Computed values

PBEsol gives hcp Cd (at 3 GPa) (remark: without LO-TO splitting) a highest zone-center phonon frequency of 111 cm⁻¹.

MACE-MPA-0 (machine-learned potential) predicts that ScAl3O6 (R-3) (remark: without LO-TO splitting) has a highest zone-center phonon frequency of 771 cm⁻¹.